Relaxed structures from a DFT study of Al(CH3CH(CH2)CH3)(hfac) adsorbed on Al/Cu-terminated η2-CuAl(001) (axes b < c < a)

They can include metastable forms and reference structures, such as a clean host or a free molecule. Learned potentials proposed many of the starting structures, and made any amorphous part.

A slab (Al73C9Cu66F6H10O2), relaxed in rev-vdW-DF2 with the first 96 atoms held:
166
Lattice="12.7364 0 0 -3.9308 11.6078 0 0 0 30" pbc="T T F"
Al 2.988 1.012 6
Al 9.356 1.012 6
Cu 0.957 2.48 6.026
Cu 7.325 2.48 6.026
Al 1.677 4.881 6
Al 8.045 4.881 6
Cu -0.354 6.35 6.026
Cu 6.015 6.35 6.026
Al 0.367 8.75 6
Al 6.735 8.75 6
Cu -1.664 10.219 6.026
Cu 4.704 10.219 6.026
Al 0.236 0.08 6.053
Al 6.604 0.08 6.053
Al -1.074 3.949 6.053
Al 5.294 3.949 6.053
Al -2.385 7.819 6.053
Al 3.984 7.819 6.053
Cu 3.058 3.192 7.314
Cu 9.426 3.192 7.314
Cu 1.748 7.061 7.314
Cu 8.116 7.061 7.314
Cu 0.438 10.931 7.314
Cu 6.806 10.931 7.314
Cu 5.284 1.789 7.399
Cu 11.652 1.789 7.399
Cu 3.973 5.659 7.399
Cu 10.341 5.659 7.399
Cu 2.663 9.528 7.399
Cu 9.031 9.528 7.399
Al 0.909 2.464 8.638
Al 7.277 2.464 8.638
Al -0.401 6.334 8.638
Al 5.967 6.334 8.638
Al -1.711 10.203 8.638
Al 4.657 10.203 8.638
Al 3.487 1.181 8.86
Al 9.855 1.181 8.86
Al 2.177 5.05 8.86
Al 8.545 5.05 8.86
Al 0.866 8.919 8.86
Al 7.235 8.919 8.86
Al 4.754 3.767 9.083
Al 11.123 3.767 9.083
Al 3.444 7.636 9.083
Al 9.812 7.636 9.083
Al 2.134 11.505 9.083
Al 8.502 11.505 9.083
Cu 1.69 0.572 10.321
Cu 8.059 0.572 10.321
Cu 0.38 4.442 10.321
Cu 6.748 4.442 10.321
Cu -0.93 8.311 10.321
Cu 5.438 8.311 10.321
Cu 2.605 3.039 10.406
Cu 8.974 3.039 10.406
Cu 1.295 6.908 10.406
Cu 7.663 6.908 10.406
Cu -0.015 10.777 10.406
Cu 6.353 10.777 10.406
Al 3.986 1.35 11.72
Al 10.354 1.35 11.72
Al 0.37 2.282 11.668
Al 6.738 2.282 11.668
Cu 4.707 3.75 11.694
Cu 11.075 3.75 11.694
Al 2.676 5.219 11.72
Al 9.044 5.219 11.72
Al -0.941 6.151 11.668
Al 5.427 6.151 11.668
Cu 3.397 7.62 11.694
Cu 9.765 7.62 11.694
Al 1.366 9.088 11.72
Al 7.734 9.088 11.72
Al -2.251 10.02 11.668
Al 4.117 10.02 11.668
Cu 2.086 11.489 11.694
Cu 8.455 11.489 11.694
Cu 1.75 0.593 12.982
Cu 8.119 0.593 12.982
Cu 0.44 4.462 12.982
Cu 6.808 4.462 12.982
Cu -0.87 8.331 12.982
Cu 5.498 8.331 12.982
Cu 2.666 3.059 13.067
Cu 9.034 3.059 13.067
Cu 1.355 6.928 13.067
Cu 7.723 6.928 13.067
Cu 0.045 10.798 13.067
Cu 6.413 10.798 13.067
Al 4.659 3.734 14.305
Al 11.028 3.734 14.305
Al 3.349 7.604 14.305
Al 9.717 7.604 14.305
Al 2.039 11.473 14.305
Al 8.407 11.473 14.305
Al 0.847 2.442 14.545
Al -0.455 6.314 14.541
Al 7.229 2.422 14.561
Al 5.937 6.35 14.586
Al -1.778 10.184 14.55
Al 4.601 10.169 14.555
Al 2.131 5.025 14.72
Al 8.515 5.039 14.723
Al 9.811 1.142 14.751
Al 3.441 1.167 14.782
Al 0.8 8.9 14.776
Al 7.161 8.919 14.789
Cu 6.321 4.285 16.037
Cu 4.127 5.686 16.034
Cu 10.499 5.72 16.034
Cu 11.809 1.828 16.079
Cu 5.428 1.923 16.149
Cu 2.813 9.587 16.079
Cu 9.177 9.56 16.094
Cu 1.228 0.421 16.18
Cu 7.581 0.429 16.176
Cu -0.119 4.27 16.172
Cu 4.962 8.101 16.236
Cu -1.407 8.164 16.18
Al 10.323 3.496 17.141
Al 2.673 7.369 17.128
Al 7.716 11.209 17.139
Cu 9.694 1.114 17.247
Cu 1.989 5.014 17.181
Cu 8.412 4.994 17.2
Al 9.002 7.333 17.168
Al 1.388 11.283 17.17
Cu 3.353 1.191 17.301
Al 1.406 2.647 17.279
Al 0.006 6.484 17.309
Cu 7.046 8.779 17.316
Cu 0.707 8.884 17.291
Al 5.068 10.33 17.323
Al -1.269 10.383 17.319
Al 7.647 2.584 17.459
Al 4.109 3.674 17.53
Al 6.232 6.301 17.557
O 5.959 5.315 19.201
O 7.281 2.851 19.311
C 4.804 4.452 19.434
Al 7.719 4.699 19.464
H 10.586 5.91 19.635
F 3.613 6.521 19.724
F 6.611 0.117 19.848
C 6.19 2.446 20.058
H 10.311 3.369 20.064
C 5.075 3.191 20.151
C 3.835 5.285 20.261
F 2.63 4.674 20.395
C -2.019 6.046 20.724
C 6.385 1.135 20.751
H 4.255 2.798 20.755
H -0.94 5.988 20.941
H -2.362 7.061 20.978
C 10.445 3.578 21.144
C 8.419 5.105 21.262
H 11.519 3.471 21.365
F 5.313 0.777 21.486
C 9.936 4.978 21.494
F 4.298 5.518 21.522
H 8.08 6.124 21.527
F 7.47 1.147 21.565
H 9.899 2.796 21.693
H 7.877 4.423 21.946
H 10.134 5.14 22.571

A slab (Al73C9Cu66F6H10O2), relaxed in rev-vdW-DF2 with the first 96 atoms held:
166
Lattice="12.7364 0 0 -3.9308 11.6078 0 0 0 30" pbc="T T F"
Al 2.988 1.012 6
Al 9.356 1.012 6
Cu 0.957 2.48 6.026
Cu 7.325 2.48 6.026
Al 1.677 4.881 6
Al 8.045 4.881 6
Cu -0.354 6.35 6.026
Cu 6.015 6.35 6.026
Al 0.367 8.75 6
Al 6.735 8.75 6
Cu -1.664 10.219 6.026
Cu 4.704 10.219 6.026
Al 0.236 0.08 6.053
Al 6.604 0.08 6.053
Al -1.074 3.949 6.053
Al 5.294 3.949 6.053
Al -2.385 7.819 6.053
Al 3.984 7.819 6.053
Cu 3.058 3.192 7.314
Cu 9.426 3.192 7.314
Cu 1.748 7.061 7.314
Cu 8.116 7.061 7.314
Cu 0.438 10.931 7.314
Cu 6.806 10.931 7.314
Cu 5.284 1.789 7.399
Cu 11.652 1.789 7.399
Cu 3.973 5.659 7.399
Cu 10.341 5.659 7.399
Cu 2.663 9.528 7.399
Cu 9.031 9.528 7.399
Al 0.909 2.464 8.638
Al 7.277 2.464 8.638
Al -0.401 6.334 8.638
Al 5.967 6.334 8.638
Al -1.711 10.203 8.638
Al 4.657 10.203 8.638
Al 3.487 1.181 8.86
Al 9.855 1.181 8.86
Al 2.177 5.05 8.86
Al 8.545 5.05 8.86
Al 0.866 8.919 8.86
Al 7.235 8.919 8.86
Al 4.754 3.767 9.083
Al 11.123 3.767 9.083
Al 3.444 7.636 9.083
Al 9.812 7.636 9.083
Al 2.134 11.505 9.083
Al 8.502 11.505 9.083
Cu 1.69 0.572 10.321
Cu 8.059 0.572 10.321
Cu 0.38 4.442 10.321
Cu 6.748 4.442 10.321
Cu -0.93 8.311 10.321
Cu 5.438 8.311 10.321
Cu 2.605 3.039 10.406
Cu 8.974 3.039 10.406
Cu 1.295 6.908 10.406
Cu 7.663 6.908 10.406
Cu -0.015 10.777 10.406
Cu 6.353 10.777 10.406
Al 3.986 1.35 11.72
Al 10.354 1.35 11.72
Al 0.37 2.282 11.668
Al 6.738 2.282 11.668
Cu 4.707 3.75 11.694
Cu 11.075 3.75 11.694
Al 2.676 5.219 11.72
Al 9.044 5.219 11.72
Al -0.941 6.151 11.668
Al 5.427 6.151 11.668
Cu 3.397 7.62 11.694
Cu 9.765 7.62 11.694
Al 1.366 9.088 11.72
Al 7.734 9.088 11.72
Al -2.251 10.02 11.668
Al 4.117 10.02 11.668
Cu 2.086 11.489 11.694
Cu 8.455 11.489 11.694
Cu 1.75 0.593 12.982
Cu 8.119 0.593 12.982
Cu 0.44 4.462 12.982
Cu 6.808 4.462 12.982
Cu -0.87 8.331 12.982
Cu 5.498 8.331 12.982
Cu 2.666 3.059 13.067
Cu 9.034 3.059 13.067
Cu 1.355 6.928 13.067
Cu 7.723 6.928 13.067
Cu 0.045 10.798 13.067
Cu 6.413 10.798 13.067
Al 4.659 3.734 14.305
Al 11.028 3.734 14.305
Al 3.349 7.604 14.305
Al 9.717 7.604 14.305
Al 2.039 11.473 14.305
Al 8.407 11.473 14.305
Al 0.847 2.442 14.545
Al -0.455 6.314 14.541
Al 7.228 2.422 14.561
Al 5.937 6.35 14.586
Al -1.778 10.184 14.55
Al 4.601 10.169 14.555
Al 2.131 5.025 14.721
Al 8.515 5.039 14.723
Al 9.811 1.142 14.751
Al 3.441 1.167 14.783
Al 0.8 8.9 14.776
Al 7.161 8.919 14.789
Cu 6.321 4.285 16.037
Cu 4.127 5.686 16.034
Cu 10.499 5.72 16.033
Cu 11.809 1.828 16.079
Cu 5.428 1.923 16.149
Cu 2.814 9.587 16.079
Cu 9.177 9.56 16.094
Cu 1.228 0.421 16.18
Cu 7.581 0.429 16.176
Cu -0.118 4.27 16.172
Cu 4.962 8.101 16.236
Cu -1.407 8.164 16.18
Al 10.323 3.496 17.141
Al 2.673 7.369 17.128
Al 7.716 11.209 17.14
Cu 9.694 1.114 17.247
Cu 1.989 5.014 17.181
Cu 8.412 4.995 17.199
Al 9.002 7.334 17.167
Al 1.389 11.283 17.17
Cu 3.353 1.191 17.302
Al 1.406 2.647 17.279
Al 0.007 6.484 17.309
Cu 7.046 8.78 17.316
Cu 0.707 8.884 17.291
Al 5.068 10.33 17.323
Al -1.269 10.383 17.319
Al 7.648 2.584 17.458
Al 4.11 3.674 17.53
Al 6.233 6.301 17.557
O 5.96 5.315 19.201
O 7.282 2.852 19.311
C 4.805 4.452 19.434
Al 7.721 4.7 19.464
H 10.576 5.94 19.633
F 3.614 6.521 19.725
F 6.613 0.117 19.847
H 10.326 3.395 20.048
C 6.192 2.447 20.058
C 5.077 3.191 20.151
C 3.837 5.285 20.261
F 2.631 4.673 20.396
C -2.026 6.071 20.722
C 6.387 1.135 20.751
H 4.257 2.797 20.755
H -0.946 6.022 20.934
H -2.378 7.082 20.982
C 10.462 3.598 21.129
H 11.537 3.5 21.346
C 8.423 5.106 21.261
F 5.315 0.778 21.486
C 9.941 4.992 21.488
F 4.299 5.518 21.522
H 8.075 6.12 21.53
F 7.473 1.148 21.564
H 9.924 2.808 21.674
H 7.889 4.417 21.944
H 10.14 5.149 22.566

A slab (Al73C9Cu66F6H10O2), relaxed in rev-vdW-DF2 with the first 96 atoms held:
166
Lattice="12.7364 0 0 -3.9308 11.6078 0 0 0 30" pbc="T T F"
Al 2.988 1.012 6
Al 9.356 1.012 6
Cu 0.957 2.48 6.026
Cu 7.325 2.48 6.026
Al 1.677 4.881 6
Al 8.045 4.881 6
Cu -0.354 6.35 6.026
Cu 6.015 6.35 6.026
Al 0.367 8.75 6
Al 6.735 8.75 6
Cu -1.664 10.219 6.026
Cu 4.704 10.219 6.026
Al 0.236 0.08 6.053
Al 6.604 0.08 6.053
Al -1.074 3.949 6.053
Al 5.294 3.949 6.053
Al -2.385 7.819 6.053
Al 3.984 7.819 6.053
Cu 3.058 3.192 7.314
Cu 9.426 3.192 7.314
Cu 1.748 7.061 7.314
Cu 8.116 7.061 7.314
Cu 0.438 10.931 7.314
Cu 6.806 10.931 7.314
Cu 5.284 1.789 7.399
Cu 11.652 1.789 7.399
Cu 3.973 5.659 7.399
Cu 10.341 5.659 7.399
Cu 2.663 9.528 7.399
Cu 9.031 9.528 7.399
Al 0.909 2.464 8.638
Al 7.277 2.464 8.638
Al -0.401 6.334 8.638
Al 5.967 6.334 8.638
Al -1.711 10.203 8.638
Al 4.657 10.203 8.638
Al 3.487 1.181 8.86
Al 9.855 1.181 8.86
Al 2.177 5.05 8.86
Al 8.545 5.05 8.86
Al 0.866 8.919 8.86
Al 7.235 8.919 8.86
Al 4.754 3.767 9.083
Al 11.123 3.767 9.083
Al 3.444 7.636 9.083
Al 9.812 7.636 9.083
Al 2.134 11.505 9.083
Al 8.502 11.505 9.083
Cu 1.69 0.572 10.321
Cu 8.059 0.572 10.321
Cu 0.38 4.442 10.321
Cu 6.748 4.442 10.321
Cu -0.93 8.311 10.321
Cu 5.438 8.311 10.321
Cu 2.605 3.039 10.406
Cu 8.974 3.039 10.406
Cu 1.295 6.908 10.406
Cu 7.663 6.908 10.406
Cu -0.015 10.777 10.406
Cu 6.353 10.777 10.406
Al 3.986 1.35 11.72
Al 10.354 1.35 11.72
Al 0.37 2.282 11.668
Al 6.738 2.282 11.668
Cu 4.707 3.75 11.694
Cu 11.075 3.75 11.694
Al 2.676 5.219 11.72
Al 9.044 5.219 11.72
Al -0.941 6.151 11.668
Al 5.427 6.151 11.668
Cu 3.397 7.62 11.694
Cu 9.765 7.62 11.694
Al 1.366 9.088 11.72
Al 7.734 9.088 11.72
Al -2.251 10.02 11.668
Al 4.117 10.02 11.668
Cu 2.086 11.489 11.694
Cu 8.455 11.489 11.694
Cu 1.75 0.593 12.982
Cu 8.119 0.593 12.982
Cu 0.44 4.462 12.982
Cu 6.808 4.462 12.982
Cu -0.87 8.331 12.982
Cu 5.498 8.331 12.982
Cu 2.666 3.059 13.067
Cu 9.034 3.059 13.067
Cu 1.355 6.928 13.067
Cu 7.723 6.928 13.067
Cu 0.045 10.798 13.067
Cu 6.413 10.798 13.067
Al 4.659 3.734 14.305
Al 11.028 3.734 14.305
Al 3.349 7.604 14.305
Al 9.717 7.604 14.305
Al 2.039 11.473 14.305
Al 8.407 11.473 14.305
Al 7.225 2.446 14.544
Al 4.594 10.18 14.545
Al 0.879 2.48 14.586
Al -0.457 6.3 14.555
Al 5.9 6.315 14.55
Al -1.759 10.161 14.563
Al 3.46 1.172 14.712
Al 9.81 1.155 14.722
Al 2.103 5.049 14.789
Al 8.479 5.031 14.777
Al 0.823 8.88 14.751
Al 7.189 8.905 14.784
Cu 1.258 0.415 16.038
Cu 11.805 1.817 16.035
Cu 5.442 1.851 16.036
Cu 4.119 5.689 16.096
Cu 10.492 5.718 16.08
Cu 2.819 9.568 16.08
Cu 7.56 0.401 16.17
Cu -0.096 4.234 16.234
Cu 6.272 4.295 16.179
Cu -1.409 8.168 16.178
Cu 4.976 8.16 16.181
Cu 9.177 9.661 16.152
Al 10.35 3.5 17.127
Al 2.658 7.34 17.139
Al 1.331 11.236 17.141
Cu 3.346 1.126 17.174
Cu 9.666 1.145 17.183
Al 3.95 3.463 17.178
Al 9.067 7.414 17.172
Cu 0.704 8.853 17.247
Al 7.681 2.614 17.316
Cu 1.989 4.91 17.316
Cu 8.384 5.014 17.293
Al 0.011 6.461 17.323
Al 6.41 6.514 17.319
Cu 7.101 8.93 17.303
Al 5.154 10.386 17.278
Al -1.341 10.323 17.46
Al 7.859 11.414 17.535
Al 1.17 2.437 17.553
O 0.903 1.454 19.208
O -1.694 10.606 19.321
C 12.487 0.586 19.439
Al 2.663 0.841 19.435
F 11.289 2.651 19.723
F -2.362 7.872 19.874
H 1.432 11.242 19.854
H 5.313 2.152 19.984
C -2.781 10.202 20.077
C 8.836 10.938 20.164
C 11.514 1.417 20.262
F 10.311 0.801 20.395
H 6.877 0.292 20.532
C 5.794 0.191 20.709
C -2.574 8.895 20.775
H 8.019 10.543 20.772
C 5.122 1.552 20.9
C 3.597 1.401 21.071
H 3.155 2.369 21.371
F 11.973 1.654 21.524
F 9.101 8.541 21.527
F -1.478 8.915 21.572
H 1.718 11.165 21.599
H 3.382 0.698 21.899
H 6.844 2.423 21.933
C 5.758 2.3 22.075
H 5.315 3.3 22.194
H 5.599 1.748 23.016
